Calculated properties

At the LAK + Landauer transport level, H interstitial at the asymmetric 70° (10 -6 -4 1)/(8 -6 -2 -9) grain boundary in hcp Ru (site no. 1 of 112 in order of increasing energy from a machine-learning potential, 0.99 solutes per nm²) (remark: the same calculation in r2SCAN missed its lab check on pure metals' clean boundaries) shows a ΔRA relative to the clean boundary of 0.011 fΩ m², a RA product of 0.776 fΩ m², a mean reflection coefficient for electrons arriving from the (10 -6 -4 1) grain of 52.2 %, a mean reflection coefficient for electrons arriving from the (8 -6 -2 -9) grain of 57.9 % and a Landauer conductance per unit area of 0.7098 ×10¹⁵ S/m².
According to LAK + Landauer transport, interstitial O at the Σ7 (321)[-111] symmetric tilt grain boundary in CsCl-type NiAl (3.26 solute atoms/nm²) (remark: the same calculation in r2SCAN missed its lab check on pure metals' clean boundaries; the solute changed the boundary's structure; may not be converged) has a ΔRA relative to the clean boundary of 0.205 fΩ m², a RA product of 0.996 fΩ m², an average reflection probability R of 51.0 % and a Landauer conductance per unit area of 0.5119 ×10¹⁵ S/m².
At the PBEsol + Landauer transport level, S solute at the bcc Mo Σ17(530)[001] STGB (interstitially segregated, 1.15 solute atoms per square nanometre) (remark: the same calculation in r2SCAN missed its lab check on pure metals' clean boundaries; may not be converged) shows a ΔRA relative to the clean boundary of -0.006 fΩ m², a RA product of 0.804 fΩ m², an average reflection probability R of 49.9 % and a Landauer conductance per unit area of 0.6199 ×10¹⁵ S/m².
According to PBEsol + Landauer transport, Ag at the Σ7(321)[-111] symmetric tilt GB in fcc Cu (substitutional solute on the Cu site, 1.05 atoms nm⁻²) (remark: the same calculation in r2SCAN missed its lab check on pure metals' clean boundaries; may not be converged) has a ΔRA relative to the clean boundary of 0 fΩ m², a RA product of 0.156 fΩ m², an average reflection probability R of 15.1 % and a Landauer conductance per unit area of 0.9722 ×10¹⁵ S/m².
At the PBEsol + Landauer transport level, a (011) twin boundary containing interstitial F atoms in TiSi<sub>2</sub> (Strukturbericht C54) (solute loading 3.53 atoms nm⁻², a the shortest axis, c the longest) (remark: the same calculation in r2SCAN missed its lab check on pure metals' clean boundaries) shows a ΔRA relative to the clean boundary of 1.29 fΩ m², a RA product of 2.07 fΩ m², an average reflection probability R of 55.9 % and a Landauer conductance per unit area of 0.2700 ×10¹⁵ S/m².
At the r2SCAN + Landauer transport level, fcc Rh Σ5 (210)[001] symmetric tilt grain boundary with W segregant (substitutional solute on the Rh site, 3.1 atoms nm⁻²) (remark: this method missed its lab check on pure metals' clean boundaries; may not be converged) shows a ΔRA relative to the clean boundary of 0.156 fΩ m², a RA product of 0.465 fΩ m², an average reflection probability R of 52.3 % and a Landauer conductance per unit area of 1.124 ×10¹⁵ S/m².
According to PBEsol + Landauer transport, Mn solute at the Σ9 (221)[1-10] STGB in fcc Ir (substitutional solute on the Ir site, 1.13 atoms nm⁻²) (remark: the same calculation in r2SCAN missed its lab check on pure metals' clean boundaries; what a magnetic solute adds depends strongly on the functional; may not be converged) has a ΔRA relative to the clean boundary of 0.038 fΩ m², a RA product of 0.648 fΩ m², an average reflection probability R of 56.1 % and a Landauer conductance per unit area of 0.8664 ×10¹⁵ S/m².
At the LAK + Landauer transport level, interstitial O at the asymmetric 52.2° grain boundary (3 -4 0)/(2 -11 10) (Σ75) in bcc W (site ranked 106 of 117 from the most stable by a learned potential, 0.66 solute atoms per nm²) (remark: the same calculation in r2SCAN missed its lab check on pure metals' clean boundaries; it moved off that site as it relaxed) shows a ΔRA relative to the clean boundary of 0.040 fΩ m², a RA product of 2.04 fΩ m², a mean reflection coefficient for electrons arriving from the (3 -4 0) grain of 59.3 %, a mean reflection coefficient for electrons arriving from the (2 -11 10) grain of 59.0 % and a Landauer conductance per unit area of 0.2895 ×10¹⁵ S/m².
According to r2SCAN + Landauer transport, the asymmetric 52.2° Σ75 CSL boundary (3 -4 0)/(2 -11 10) decorated with carbon in RuAl (structure type CsCl) (energetically lowest configuration sampled, 1.5 solute atoms per square nanometre) (remark: this method missed its lab check on pure metals' clean boundaries) has a ΔRA relative to the clean boundary of 0.184 fΩ m², a RA product of 1.52 fΩ m², a mean reflection coefficient for electrons arriving from the (3 -4 0) grain of 67.4 %, a mean reflection coefficient for electrons arriving from the (2 -11 10) grain of 67.5 % and a Landauer conductance per unit area of 0.4426 ×10¹⁵ S/m².
At the r2SCAN + Landauer transport level, Cu substituting for Si at the Σ11 (113)[1-10] symmetric tilt grain boundary in fluorite CoSi<sub>2</sub> (2.13 solute atoms/nm²) (remark: this method missed its lab check on pure metals' clean boundaries; may not be converged) shows a ΔRA relative to the clean boundary of -0.34 fΩ m², a RA product of 1.64 fΩ m², an average reflection probability R of 56.8 % and a Landauer conductance per unit area of 0.3461 ×10¹⁵ S/m².
According to LDA + Landauer transport, the θ-CuAl<sub>2</sub> (101)[010] symmetric tilt grain boundary with Co replacing Al (4.34 solute atoms/nm²) (remark: the same calculation in r2SCAN missed its lab check on pure metals' clean boundaries; a lower structure of the clean boundary exists; what a magnetic solute adds depends strongly on the functional; the functionals differ on the solute's moment; may not be converged; its magnetic state is unsure) has a ΔRA relative to the clean boundary of 0.25 fΩ m², a RA product of 0.877 fΩ m², an average reflection probability R of 47.4 % and a Landauer conductance per unit area of 0.5401 ×10¹⁵ S/m².
According to PBEsol + Landauer transport, Ta substituting for Al at the Σ5 (210)[001] symmetric tilt grain boundary in L12 Al<sub>3</sub>Sc (0.89 solute atoms/nm²) (remark: the same calculation in r2SCAN missed its lab check on pure metals' clean boundaries; may not be converged) has a ΔRA relative to the clean boundary of 0.6 fΩ m², a RA product of 2.08 fΩ m², an average reflection probability R of 54.6 % and a Landauer conductance per unit area of 0.2629 ×10¹⁵ S/m².
According to PBEsol + Landauer transport, (101)-twinned MnP-type NiSi with Ni replaced by P at the twin boundary (1.98 solute atoms/nm²) (remark: the same calculation in r2SCAN missed its lab check on pure metals' clean boundaries; a lower structure may exist; may not be converged) has a ΔRA relative to the clean boundary of -0.21 fΩ m², a RA product of 1.39 fΩ m², an average reflection probability R of 46.9 % and a Landauer conductance per unit area of 0.3365 ×10¹⁵ S/m².